ordered Hf$_{0.75}$Zr$_{0.25}$C (Pm-3m), spin-orbit: if heavy / the Boltzmann equation for a metal (r²SCAN, scaled by Ziman's formula, with PBEsol's spin-orbit correction) / electrical resistivity due to phonon scattering at 77 K in the Ziman approximation, using r2SCAN with any correction for spin-orbit interaction 1.14 μΩ·cm
CsTi$_4$Ge$_4$Te$_4$ (Cmmm), spin-orbit: if heavy / the Boltzmann equation for a metal (r²SCAN, scaled by Ziman's formula, with PBEsol's spin-orbit correction) / electrical resistivity due to phonon scattering at 77 K in the Ziman approximation, using r2SCAN with any correction for spin-orbit interaction 3.64 μΩ·cm
ordered Hf$_{0.5}$Ti$_{0.5}$N (P4/mmm) / the Boltzmann equation for a metal (r²SCAN, scaled by Ziman's formula, with PBEsol's spin-orbit correction) / electrical resistivity due to phonon scattering at 77 K in the Ziman approximation, using r2SCAN with any correction for spin-orbit interaction 3.08 μΩ·cm
Lu$_4$Bi$_3$Te (Pm-3m), spin-orbit: if heavy / the Boltzmann equation for a metal (r²SCAN, scaled by Ziman's formula, with PBEsol's spin-orbit correction) / electrical resistivity due to phonon scattering at 77 K in the Ziman approximation, using r2SCAN with any correction for spin-orbit interaction 6.05 μΩ·cm
ScHfN$_2$ (P4/mmm), spin-orbit: if heavy / the Boltzmann equation for a metal (r²SCAN, scaled by Ziman's formula, with PBEsol's spin-orbit correction) / electrical resistivity due to phonon scattering at 77 K in the Ziman approximation, using r2SCAN with any correction for spin-orbit interaction 0.79 μΩ·cm
mitrofanovite Pt$_3$Te$_4$ / the Boltzmann equation for a metal (r²SCAN, scaled by Ziman's formula, with PBEsol's spin-orbit correction) / electrical resistivity due to phonon scattering at 77 K in the Ziman approximation, using r2SCAN with any correction for spin-orbit interaction 4.59 μΩ·cm
Lu$_3$SiSe$_2$ (P-3m1), spin-orbit: if heavy / the Boltzmann equation for a metal (r²SCAN, scaled by Ziman's formula, with PBEsol's spin-orbit correction) / electrical resistivity due to phonon scattering at 77 K in the Ziman approximation, using r2SCAN with any correction for spin-orbit interaction 4.72 μΩ·cm
HfTaZnGa4Si (Pmm2), spin-orbit: if heavy / the Boltzmann equation for a metal (r²SCAN, scaled by Ziman's formula, with PBEsol's spin-orbit correction) / electrical resistivity due to phonon scattering at 77 K in the Ziman approximation, using r2SCAN with any correction for spin-orbit interaction 2.17 μΩ·cm
LaInSb2 (P21/m), spin-orbit: if heavy / the Boltzmann equation for a metal (r²SCAN, scaled by Ziman's formula, with PBEsol's spin-orbit correction) / electrical resistivity due to phonon scattering at 77 K in the Ziman approximation, using r2SCAN with any correction for spin-orbit interaction 10.76 μΩ·cm
Hf$_3$C$_2$O (P-3m1), spin-orbit: if heavy / the Boltzmann equation for a metal (r²SCAN, scaled by Ziman's formula, with PBEsol's spin-orbit correction) / electrical resistivity due to phonon scattering at 77 K in the Ziman approximation, using r2SCAN with any correction for spin-orbit interaction 2.27 μΩ·cm
Y$_5$Bi$_4$S (R-3m), spin-orbit: if heavy / the Boltzmann equation for a metal (r²SCAN, scaled by Ziman's formula, with PBEsol's spin-orbit correction) / electrical resistivity due to phonon scattering at 77 K in the Ziman approximation, using r2SCAN with any correction for spin-orbit interaction 14.71 μΩ·cm
ThLa₂H₆ (I4/mmm) / the Boltzmann equation for a metal (r²SCAN, scaled by Ziman's formula, with PBEsol's spin-orbit correction) / electrical resistivity due to phonon scattering at 77 K in the Ziman approximation, using r2SCAN with any correction for spin-orbit interaction 2.72 μΩ·cm